First-principles data

r2SCAN gives MgZn6Se5Te2 [R3m] (+0.8% biaxial strain in the (0001) plane) a strain normal to the (0001) plane of -0.505 %.